cubic diamond (C), substitutional scandium (Sc_C), charge 0, spin 1/2, about Cs symmetry, nucleus: C with 4 C at 1.46 to 1.56 Å, 1.46 Å from the atom with the most spin, mean of 2 alike / r2SCAN on HSE06 geometries / net spin on the atom (in its Voronoi cell): -0.002 electrons
ZrHfO₄ (Pc, monoclinic), lanthanum-vacancy pair (La_Hf–V_O), polar orthorhombic phase, Hf and Zr in alternate (001) planes, charge -2, spin 1/2, on the O site with 2 Hf and 1 Zr at a mean 2.11 Å, about C1 symmetry, nucleus: Zr with 7 O at 2.04 to 2.33 Å, 6.19 Å from the atom with the most spin / HSE06 / net spin on the atom (in its Voronoi cell): 0.086 electrons / net s spin on the atom (in its PAW sphere): 0.006 electrons / net p spin on the atom (in its PAW sphere): 0.001 electrons / net d spin on the atom (in its PAW sphere): 0.053 electrons
hexagonal La2O3 (P-3m1), Y on La's site next to a vacancy of O, charge +1, spin 1/2, on the O site with 6 La at a mean 2.73 Å, about Cs symmetry, nucleus: Y with 6 O at 2.19 to 2.61 Å, part of the defect, 3.97 Å from the atom with the most spin / PBEsol on HSE06 geometries / net spin on the atom (in its Voronoi cell): 0.107 electrons
3C-SiC (F4̄3m, cubic), boron-boron pair (B_C–B_C), 3C polytype, charge +1, spin 1/2, about Cs symmetry, nucleus: Si with 3 C at 1.86 to 1.90 Å and 1 B at 2.14 Å, 2.14 Å from the atom with the most spin, mean of 2 alike / r2SCAN on HSE06 geometries (remark: probably depends on the cell's size) / net spin on the atom (in its Voronoi cell): 0.021 electrons
cubic Y₂O₃, germanium-germanium pair (Ge_Y–Ge_Y), charge +1, spin 1/2, on the Y site with 6 O at a mean 2.28 Å and the Y site with 6 O at a mean 2.28 Å, about C1 symmetry, nucleus: Y with 6 O at 2.22 to 2.48 Å, 3.69 Å from the atom with the most spin / HSE06 (remark: this charge is never the stable one) / net spin on the atom (in its Voronoi cell): 0.007 electrons / net s spin on the atom (in its PAW sphere): 0.001 electrons / net p spin on the atom (in its PAW sphere): 0.004 electrons / net d spin on the atom (in its PAW sphere): 0.006 electrons / net f spin on the atom (in its PAW sphere): 0.001 electrons
zinc blende GaAs, platinum on the gallium site (Pt_Ga), charge 0, spin 3/2, about Td symmetry, nucleus: Ga with 4 As at 2.45 Å, 6.94 Å from the atom with the most spin, mean of 12 alike / HSE06 (remark: the ground state is unsure) / net spin on the atom (in its Voronoi cell): 0.000 electrons / net p spin on the atom (in its PAW sphere): -0.001 electrons
diamond-cubic Ge, indium–vacancy pair (In_Ge–V_Ge), at the measured lattice, charge 0, spin 1/2, about C2h symmetry, nucleus: Ge with 4 Ge at 2.45 to 2.49 Å, 2.49 Å from the atom with the most spin, mean of 2 alike / HSE06 (remark: probably depends on the cell's size; sensitive to the k-mesh) / net spin on the atom (in its Voronoi cell): 0.013 electrons / net s spin on the atom (in its PAW sphere): 0.002 electrons / net p spin on the atom (in its PAW sphere): 0.002 electrons / net d spin on the atom (in its PAW sphere): 0.001 electrons
diamond cubic Si, arsenic-selenium pair (As_Si–Se_Si), charge 0, spin 1/2, about C3v symmetry, nucleus: Si with 4 Si at 2.36 Å, 4.46 Å from the atom with the most spin, mean of 3 alike / r2SCAN on HSE06 geometries (remark: probably depends on the cell's size) / net spin on the atom (in its Voronoi cell): 0.002 electrons
HfSiO4 (I41/amd), Ti on Hf's site next to a vacancy of O, charge +1, spin 1/2, about Cs symmetry, nucleus: Si with 4 O at 1.63 to 1.65 Å, 3.56 Å from the atom with the most spin / r2SCAN on HSE06 geometries / net spin on the atom (in its Voronoi cell): 0.003 electrons
polar orthorhombic HfO₂ (Pca2₁, orthorhombic), titanium on the hafnium site (Ti_Hf), charge -1, spin 1/2, about C1 symmetry, nucleus: Ti with 7 O at 2.03 to 2.39 Å, part of the defect and with the most spin / PBEsol on HSE06 geometries (remark: the electron may be partly the host's own) / net spin on the atom (in its Voronoi cell): 0.847 electrons
monoclinic ZrO2 (P21/c), Si on Zr's site next to interstitial H, charge 0, spin 1/2, about C1 symmetry, nucleus: Si with 3 O at 1.63 to 1.66 Å and 1 Zr at 2.87 Å, part of the defect and with the most spin / PBEsol on HSE06 geometries (remark: this charge is never the stable one) / net spin on the atom (in its Voronoi cell): 0.361 electrons
alpha-quartz SiO2 (P3221), Mg on Si's site next to interstitial K, charge 0, spin 1/2, about C1 symmetry, nucleus: Si with 4 O at 1.60 to 1.63 Å, 1.63 Å from the atom with the most spin / PBEsol on HSE06 geometries (remark: HSE06, which gave the structure, may spread the hole too far) / net spin on the atom (in its Voronoi cell): -0.002 electrons